Computed values

Calculations on PtCoO₂(011̄2) deposited on PbBi₂S₄(001) with r2SCAN+rVV10 yield a minimum interfacial distance of 2.22 Å and a dipole-induced potential shift at the interface of 0.447 eV.